Within r2SCAN, cubic BaSrInNbO6 [F-43m] (remark: has imaginary modes) is found to have a frequency of the most unstable phonon mode of -123 1/cm and a frequency of the highest phonon mode of 826 1/cm. Within r²SCAN+U, trigonal BaZnMnF6 [P312] (remark: has imaginary modes) is found to have a frequency of the most unstable phonon mode of -28 1/cm, a frequency of the highest phonon mode of 446 1/cm and a highest LO phonon frequency at Γ of 446 1/cm. Within r²SCAN+rVV10, BaLaAuTe3 [Cmcm] (remark: has imaginary modes) is found to have a frequency of the most unstable phonon mode of -7 1/cm, a frequency of the highest phonon mode of 164 1/cm and a highest LO phonon frequency at Γ of 164 1/cm. Within r2SCAN, cubic Sr2ZrGeO6 [Fm-3m] (remark: has imaginary modes) is found to have a frequency of the most unstable phonon mode of -87 1/cm and a frequency of the highest phonon mode of 840 1/cm. monoclinic SrIrO3 was studied in r2SCAN (remark: has imaginary modes), where its frequency of the most unstable phonon mode equals -70 1/cm. Within r2SCAN, orthorhombic BaCaZnS3 [Cmcm] (remark: has imaginary modes) is found to have a frequency of the most unstable phonon mode of -27 1/cm, a frequency of the highest phonon mode of 337 1/cm and a highest LO phonon frequency at Γ of 337 1/cm. Within r²SCAN+U, triclinic AgCo(SO4)2 [P-1] (remark: has imaginary modes) is found to have a frequency of the most unstable phonon mode of -67 1/cm and a frequency of the highest phonon mode of 1227 1/cm. Within r2SCAN, monoclinic InNb2O6 [C2/m] (remark: has imaginary modes) is found to have a frequency of the most unstable phonon mode of -370 1/cm. Within r²SCAN+U, tetragonal La2CoO4 [I4/mmm] (remark: has imaginary modes) is found to have a frequency of the most unstable phonon mode of -123 1/cm, a frequency of the highest phonon mode of 744 1/cm and a highest LO phonon frequency at Γ of 704 1/cm. Within r²SCAN+rVV10, trigonal As2Se3 [P-3m1] (remark: has imaginary modes) is found to have a frequency of the most unstable phonon mode of -61 1/cm and a frequency of the highest phonon mode of 257 1/cm. Within r²SCAN+rVV10, SnTe2 [Pbca] (remark: has imaginary modes) is found to have a frequency of the most unstable phonon mode of -13 1/cm. tetragonal ZnAu2GeTe4 [I-42m] was studied in r²SCAN+rVV10 (remark: has imaginary modes), where its frequency of the most unstable phonon mode equals -12 1/cm. Within r2SCAN, tetragonal YCu2ScO2Se2 [P4mm] (remark: has imaginary modes) is found to have a frequency of the most unstable phonon mode of -14 1/cm, a frequency of the highest phonon mode of 620 1/cm and a highest LO phonon frequency at Γ of 594 1/cm. Within r2SCAN, trigonal RbBa2Bi3O9 [P-3m1] (remark: has imaginary modes) is found to have a frequency of the most unstable phonon mode of -51 1/cm. Within r2SCAN, tetragonal Ca4Al6O12(SO4) [I-4] (remark: has imaginary modes) is found to have a frequency of the most unstable phonon mode of -29 1/cm, a frequency of the highest phonon mode of 1152 1/cm and a highest LO phonon frequency at Γ of 1152 1/cm. monoclinic SrGaNbO5 [C2/c] was studied in r2SCAN (remark: has imaginary modes), where its frequency of the most unstable phonon mode equals -41 1/cm and its frequency of the highest phonon mode equals 886 1/cm. Within r²SCAN+U, 6H-SrMnO3 [P63/mmc] (remark: has imaginary modes) is found to have a frequency of the most unstable phonon mode of -35 1/cm and a frequency of the highest phonon mode of 818 1/cm. tetragonal AlV2O4 [I41/amd] was studied in r²SCAN+U (remark: has imaginary modes), where its frequency of the most unstable phonon mode equals -275 1/cm. monoclinic Ca4LaO(BO3)3 [Cm] was studied in r2SCAN (remark: has imaginary modes), where its frequency of the most unstable phonon mode equals -38 1/cm, its frequency of the highest phonon mode equals 1354 1/cm and its highest LO phonon frequency at Γ equals 1354 1/cm. Within r²SCAN+U, BaInMoF6 [P-3] (remark: has imaginary modes) is found to have a frequency of the most unstable phonon mode of -28 1/cm, a frequency of the highest phonon mode of 501 1/cm and a highest LO phonon frequency at Γ of 501 1/cm. rhombohedral Pt3TeS8 [R-3m] was studied in r²SCAN+rVV10 (remark: has imaginary modes), where its frequency of the most unstable phonon mode equals -16 1/cm and its frequency of the highest phonon mode equals 343 1/cm. Within r²SCAN+rVV10, SnTe [Pm-3m] (remark: has imaginary modes) is found to have a frequency of the most unstable phonon mode of -64 1/cm and a frequency of the highest phonon mode of 106 1/cm. Within r²SCAN+rVV10, Tl2CeSb2S6 [C2/m] (remark: has imaginary modes) is found to have a frequency of the most unstable phonon mode of -48 1/cm, a frequency of the highest phonon mode of 287 1/cm and a highest LO phonon frequency at Γ of 286 1/cm. Within r2SCAN, Ba2BiRuO6 [Fm-3m] (remark: has imaginary modes) is found to have a frequency of the most unstable phonon mode of -87 1/cm and a frequency of the highest phonon mode of 709 1/cm.